formula & symmetry & case & method & strain-induced change in total energy [meV per atom] & direction-averaged in-plane stress σ$_{ip}$ (positive for tension) [GPa] \\
\hline
potassium fluoride (KF) & Fm-3m & (111) biaxial strain, ε = -0.8% & r2SCAN & 0.599 & -0.415 \\
Zn5S2Se2Te & R3m & +3% biaxial strain in the (10-10) plane, other dimensions held & LDA & 19.00 & 4.372 \\
Al$_2$BGaN$_4$ & I-4 & -3% biaxial (001) strain at constant perpendicular cell length & r2SCAN & 31.08 & -18.43 \\
ordered Mg$_{0.4}$Zn$_{0.6}$S$_{0.2}$Se$_{0.8}$ & R3m & (10-10) biaxial strain, ε = -1.6% & PET-OMat-S (machine-learned potential) & 3.617 & -1.511 \\